Simulation summary

HfGeO4 in Pmmm by PBE0@PBE => calculated bandgap energy 3.41 eV
La2ScAlO6 in P4/mmm, at 1.5 GPa by DFT (LDA) => unit-cell edge length a 3.887 Å, unit cell dimension c 7.646 Å, mass density 6.406 g/cc, mean distance to the closest neighbouring atom 2.048 Å, shortest bond length from Al to its first coordination sphere 1.797 Å, distance from Al to its farthest first-shell neighbor 1.944 Å
Mg₂Pt in Fm3̄m by DFT-PBEsol => average volume per atom 20.0 Å3/atom
Al₅Ni₂CoRu in Pmm2, under 4 GPa by DFT-PBEsol => unit-cell edge length a 3.998 Å, cell parameter along the b axis 4.096 Å, unit cell dimension c 7.883 Å, mass density 5.304 g/cc, mean distance to the closest neighbouring atom 2.375 Å, shortest bond length from Ru to its first coordination sphere 2.394 Å
TlMnGeO4 in Pnma by PBE+U => total magnetic moment per atom 0.68 Bohr magnetons per atom
ZrHfS₄ in P4̄m2 by DFT-PBE (remark: without LO-TO splitting) => maximum zone-center phonon frequency (no LO-TO splitting) 372 cm-1
SbVS₄ in P3m1 by DFT-r2SCAN => calculated bandgap energy 0.00 eV
In₂SbAs in P4̄m2 by DFT-PBEsol => softest optical mode frequency at q = 0 (negative if unstable) 41.23 cm-1
AlIn₂Cu₃O₆ in C2/m by MACE-MPA-0 (machine-learned potential) => average volume per atom 13.0 Å3/atom
monoclinic InSe by PBE+D3(BJ) => average volume per atom 25.7 Å3/atom
GdLiK₂Cl₆ in Fm3̄m by PBE+U => average volume per atom 28.5 Å3/atom
AlGaIn₂N₄ in Cm by DFT-PBE => average volume per atom 13.5 Å3/atom
NiCoSb₆ in C2/m, -1% (001) biaxial strain by DFT-PBEsol => calculated bandgap energy 0.00 eV
Si₅C₄Ge in I4̄, +1% biaxial strain in (001), no Poisson relaxation by PET-OMAD-S+D3(BJ) (machine-learned potential) => softest optical mode frequency at q = 0 (negative if unstable) 225.6 cm-1
SnO₂ in P4₂/nmc by PW91 => calculated minimum direct band gap 1.067 eV; vs expt.: SnO2 (P42/mnm): band gap = 3.5 eV (n-type electrode)
B₂NP in Cmm2, under 4 GPa by GFN1-xTB (tight binding) => average volume per atom 11.3 Å3/atom
SnGe₃ in P6̄m2, +1% (0001) biaxial strain by B3PW91 (remark: doubtful) => calculated minimum direct band gap 0.468 eV
PdFe in Pm-3m by DFT-PBE (remark: not the ground state) => average volume per atom 14.2 Å3/atom
GeGa₂Te₄ in R3̄m by DFT (LDA) => DOS within ~0.2 eV of EF 0.359 states/eV per atom, polycrystalline shear modulus in the Voigt-Reuss-Hill approximation 12.65 GPa, E_Hill 34.33 GPa, C11 83.95 GPa, C12 38.85 GPa, C13 26.62 GPa
Zr₃GeO₈ in C2/m by DFT-PBE (remark: without LO-TO splitting) => maximum zone-center phonon frequency (no LO-TO splitting) 752 cm-1
Ga₆InAs₇ in R3m, -0.8% (112̄0) biaxial strain by DFT-PBEsol => average volume per atom 23.2 Å3/atom
HfZr₂SiO₈ in Cmmm by DFT-PBE => harmonic mean of the directional hole effective masses 2.328 m_e
MoTe₂, 2D slab, uniaxial ΔL/L0 = +4.5% along the in-plane direction orthogonal to a shortest lattice vector by DFT (LDA) => mean distance to the closest neighbouring atom 2.689 Å, thickness between the outermost atoms 3.540 Å, shortest bond length from Mo to its first coordination sphere 2.689 Å, distance from Mo to its farthest first-shell neighbor 2.721 Å, resulting in-plane strain in the transverse direction -0.839 %
CdInAlO4 in Imma, +2.4% biaxial strain in the (001) plane by HSE06@PBE => calculated bandgap energy 2.66 eV